Computed values

Task: estimate the r2SCAN+rVV10 result for Pt(MeCp)Me3 adsorbed on bare Si(100), with buckled dimers (p(2×2)) (intact molecule, surface coverage 0.85 nm^-2) (remark: partly dissociated, with a bond stretched by over 18%; at best metastable, as a reacted form is lower in r2SCAN+rVV10).
Answer: largest change in Pt–C bond distance upon adsorption 1.521 Å and largest change in C–H bond distance upon adsorption 0.019 Å

Q: What does r2SCAN+rVV10 give for one H2O molecule in a-Y<sub>2</sub>Si<sub>2</sub>O<sub>7</sub> (at one cell's bottleneck, in a ring of 4 Y, 3 Si and 7 O atoms, centred 1.3 Å from the nearest atom of the undisturbed glass, closest contact H to O 1.39 Å, at the transition state) (remark: a learned potential made the glass; bonds of the glass change; for the intact gas, which may also react with the glass; one of the path's saddles is unconfirmed, so the barrier may be too low; a lower path may be missing; the top is approximate, as no saddle converged)?
A: The net AIM charge on the molecule is -0.04 e, the maximum intramolecular bond distance is 1.034 Å, the maximum host-atom displacement is 1.76 Å, the host strain energy is 2.27 eV and the residual deformation energy of the host after guest removal is 0.34 eV.

Q: What does PBEsol + Kubo-Greenwood give for randomly placed Ge atoms on Al sites in Al in Fm-3m (12.0 per 100 lattice sites, atoms at rest, averaged over directions)?
A: The ρ<sub>0</sub> is 6.4 micro-ohm cm and the residual resistivity per unit defect concentration is 0.53 μΩ cm per % of sites.

Task: estimate the HSE06 hybrid DFT result for an As vacancy with added Cl near the interface of Al2O3 on As-terminated In0.5Ga0.5As(001) (1.1 Å into the In0.5Ga0.5As from interface 1, the upper As-terminated (001) face of In0.5Ga0.5As against Al2O3) (remark: one site in one model).
Answer: M<sub>tot</sub> (spin) for charge state +2 0.00 Bohr magnetons, Cl–Al bond length, the shortest bond of the Cl atom, in charge state +2 2.176 Å and q<sub>IAO</sub>(Cl), charge state +2 -0.28 e